[DD-PBE0 on HSE06 geometries] zinc(II) oxide (ZnO), In_Zn–V_Zn complex, charge +1, spin 1, about Cs symmetry, nucleus: Zn with 4 O at 1.93 to 2.02 Å, 2.02 Å from the atom with the most spin, mean of 2 alike (remark: the isotropic part lacks core polarization): isotropic hyperfine coupling constant of ⁶⁷Zn = -8.99 MHz, ⁶⁷Zn dipolar hyperfine coupling T (A∥ = a_iso + 2T) = 1.13 MHz